NiPd7Al8 (R3, #146) | MACE-MPA-0 (machine-learned potential) | V/N 14.4 Å3/atom
Cd5Zn2Te7 (R3m, #160), bismuth-on-tellurium substitution (BiTe) (site 5 of 7), 1/21 substitution | r2SCAN meta-GGA | lattice parameter a 4.533 angstrom | unit-cell parameter c 78.77 angstrom | average distance from the impurity site to the 4 nearest atoms 2.839 angstrom | relative change in volume per atom 0.221 %
CaMg4La5 (P4/mmm, #123) | PET-OMat-S (machine-learned potential) | bulk modulus B 27 GPa
BaSbAs2 (C2/m, #12), indium-on-antimony substitution (InSb), 1/8 substitution | HSEsol | average DOS within approximately ±0.4 eV of the Fermi level 0.116 states/eV per atom
(100)-oriented LaSeO3F surface (P-1, #2), 9.2 Å slab | TM | conduction band minimum below the vacuum level 2.55 eV
Be6Hg2MgZn3Te12 (Cm, #8) | GGA-PBEsol | orientationally averaged effective hole mass (harmonic average) 0.434 m0 | alloy formation enthalpy from the P3m1 parent compounds Be3HgZn2Te6 and Be3HgMg2Te6 2.626 meV per atom
PbCd3S4 (Cm, #8) | r2SCAN meta-GGA | V/N 26.1 Å3/atom
rock-salt ZnO, hydrogen-on-oxygen substitution (HO), 1/16 substitution | r2SCAN meta-GGA | calculated largest gap near EF 2.118 eV | calculated energy gap between occupied and unoccupied states 0.000 eV; vs experiment: undoped ZnO (wurtzite, P63mc): band gap 3.37 eV
PtPdSe2S2 (C2/m, #12) | SevenNet-l3i5 (machine-learned potential) (remark: doubtful: it includes the strain energy of another functional's geometry) | alloy formation enthalpy from the C2/m parent compounds PtPdS4 and PtPdSe4 -4.355 meV per atom
Rb2K4SbBi (P-6m2, #187), strontium-on-rubidium substitution (SrRb) (next to 3 Bi and 6 K), with 12.5% strontium | DFT-LDA (remark: doubtful) | net spin magnetic moment per cell 0.000 μB | largest single-site spin moment (m_max) 0.000 μB
Nb2Se3Te (P-6m2, #187), chlorine-on-tellurium substitution (ClTe), 1/6 substitution | HISS | average DOS within approximately ±0.4 eV of the Fermi level 0.612 states/eV per atom
Y8Ge3PS4 (R-3m, #166), neutral missing sulfur atom (VS) (site 1 of 2), periodic cell with 32 atoms | r2SCAN meta-GGA | average outward displacement of the defect's nearest neighbors 0.027 angstrom | largest atomic shift in the host crystal 0.030 angstrom
In2SnGeTe4 (P2/m), Si substituting for Ge, 1 in 4 | HISS | average DOS within approximately ±0.4 eV of the Fermi level 0.320 states/eV per atom
(010)-oriented HfZr3S6 surface (C2/m, #12), 21.3 Å slab | SG4 (remark: doubtful: it includes the strain energy of another functional's geometry) | surface energy per unit area 0.69 J m-2
(11-20)-oriented CdAl4Sb4S surface (R3m, #160), 8.7 Å slab | SevenNet-0 (machine-learned potential) | surface energy per unit area 0.39 J m-2
(101)-oriented Sc3PdGa2 surface (P4/mmm, #123), 9.4 Å slab | HISS (remark: doubtful: it includes the strain energy of another functional's geometry) | surface energy per unit area 1.59 J m-2